First-principles data

When a-Si0.63Al0.22B0.1Y0.05O0.907N0.605 is calculated with r2SCAN with HSE06's shift (remark: a learned potential made the glass), the calculated Tauc gap is 5.15 eV and the n at 633 nm is 1.760.
When a-Si0.76Y0.24O1.253N0.418 is calculated with r2SCAN with HSE06's shift (remark: a learned potential made the glass), the calculated Tauc gap is 5.07 eV and the n at 633 nm is 1.751.
We ran r2SCAN with HSE06's shift on a-P11Se58Te24S7 (remark: a learned potential made the glass) and found that its n at 1550 nm is 3.145.
We ran r2SCAN+rVV10 on amorphous 74SiO2–20BaO–6ZrO2 (mol%) (remark: a learned potential made the glass) and found that its density ρ is 3.215 g cm⁻³, its tensile modulus is 57.4 GPa, its mean coordination of the cations is 4.76, its mean bond length is 2.031 Å and its formation energy per atom (E_form) is -3.10 eV/atom.